Computed values

## Zn2HgSn (#8)
GGA-PBEsol results
mean distance from the Zn site to its 12 nearest neighbours: 3.016 Å

## Zn7Cu3 (#5)
GGA-PBE results
mean distance from the Zn site to its 12 nearest neighbours: 2.691 Å